At the DD-PBE0 on HSE06 geometries level, Na_Al in AlN (charge +2, spin 1, about C3v symmetry, nucleus: N with 4 Al at 1.86 to 1.90 Å, 2.86 Å from the atom with the most spin, mean of 6 alike) (remark: the ground state is unsure; may be spin-contaminated) shows an a_iso(¹⁴N) of 1.74 MHz, an axial part b of the ¹⁴N hyperfine interaction (A∥ = a_iso + 2b) of 1.51 MHz, a ¹⁴N quadrupole coupling constant e²qQ/h of 0.14 MHz and a N↑ − N↓ in the atom's Voronoi cell of 0.052 electrons.

According to DD-PBE0 on HSE06 geometries, the V_Ge–N_Ge center in Ge (at the measured lattice, charge 0, spin 1/2, about Cs symmetry, nucleus: N with 3 Ge at 1.94 to 1.95 Å, part of the defect, 4.35 Å from the atom with the most spin) (remark: probably depends on the cell's size; sensitive to the k-mesh) has an a_iso(¹⁴N) of 0.07 MHz, an axial part b of the ¹⁴N hyperfine interaction (A∥ = a_iso + 2b) of 0.13 MHz, a ¹⁴N quadrupole coupling constant e²qQ/h of -4.20 MHz and a N↑ − N↓ in the atom's Voronoi cell of 0.004 electrons.

According to HSE06, Pt_Ga in GaN (charge -1, spin 1, about C3v symmetry, nucleus: N with 4 Ga at 1.93 to 1.96 Å, 4.96 Å from the atom with the most spin, mean of 6 alike) has an a_iso(¹⁴N) of 1.93 MHz, an axial part b of the ¹⁴N hyperfine interaction (A∥ = a_iso + 2b) of 0.26 MHz, a ¹⁴N quadrupole coupling constant e²qQ/h of -0.16 MHz, an EFG asymmetry (V_xx − V_yy)/V_zz of 0.54, a N↑ − N↓ in the atom's Voronoi cell of 0.010 electrons and a PAW-sphere s spin population of the atom of 0.001 electrons.

At the HSE06 level, the Be_B–Be_B center in hexagonal BN (at the measured lattice, charge -1, spin 1/2, about C2 symmetry, nucleus: N with 2 B at 1.41 Å and 1 Be at 1.56 Å, 2.59 Å from the atom with the most spin, mean of 2 alike) shows an a_iso(¹⁴N) of 6.19 MHz, an axial part b of the ¹⁴N hyperfine interaction (A∥ = a_iso + 2b) of 2.64 MHz, a ¹⁴N quadrupole coupling constant e²qQ/h of -1.87 MHz, an EFG asymmetry (V_xx − V_yy)/V_zz of 0.34, a N↑ − N↓ in the atom's Voronoi cell of 0.043 electrons and a PAW-sphere s spin population of the atom of 0.003 electrons.

At the DD-PBE0 on HSE06 geometries level, the V_O–N_O center in cubic Y2O3 [Ia-3, no. 206] (charge 0, spin 1/2, about C1 symmetry, nucleus: N with 4 Y at 2.20 to 2.28 Å, part of the defect, 4.51 Å from the atom with the most spin) shows an a_iso(¹⁴N) of 3.61 MHz, an axial part b of the ¹⁴N hyperfine interaction (A∥ = a_iso + 2b) of 1.21 MHz, a ¹⁴N quadrupole coupling constant e²qQ/h of -0.62 MHz and a N↑ − N↓ in the atom's Voronoi cell of 0.031 electrons.

At the PBEsol on HSE06 geometries level, the Ti_Hf–N_O center in zircon-type HfSiO4 (charge 0, spin 1/2, about Cs symmetry, nucleus: N with 1 Si at 1.73 Å, 1 Ti at 2.06 Å and 1 Hf at 2.31 Å, part of the defect and with the most spin) shows an a_iso(¹⁴N) of 18.9 MHz, an axial part b of the ¹⁴N hyperfine interaction (A∥ = a_iso + 2b) of 34.6 MHz, a ¹⁴N quadrupole coupling constant e²qQ/h of 5.21 MHz and a N↑ − N↓ in the atom's Voronoi cell of 0.783 electrons.

According to PBEsol on HSE06 geometries, Pd_Si in β-Si3N4 (charge -2, spin 1, about Cs symmetry, nucleus: N with 2 Si at 1.66 Å and 1 Pd at 2.05 Å, 2.05 Å from the atom with the most spin) has an a_iso(¹⁴N) of 19.4 MHz, an axial part b of the ¹⁴N hyperfine interaction (A∥ = a_iso + 2b) of 3.20 MHz, a ¹⁴N quadrupole coupling constant e²qQ/h of -1.87 MHz and a N↑ − N↓ in the atom's Voronoi cell of 0.194 electrons.

At the PBEsol on HSE06 geometries level, the V_O–N_O center in tetragonal GeO2 (charge 0, spin 1/2, about C2v symmetry, nucleus: N with 3 Ge at 1.80 to 1.88 Å, part of the defect, 4.37 Å from the atom with the most spin) (remark: this charge is never the stable one) shows an a_iso(¹⁴N) of 42.8 MHz, an axial part b of the ¹⁴N hyperfine interaction (A∥ = a_iso + 2b) of 3.23 MHz, a ¹⁴N quadrupole coupling constant e²qQ/h of -5.21 MHz and a N↑ − N↓ in the atom's Voronoi cell of 0.071 electrons.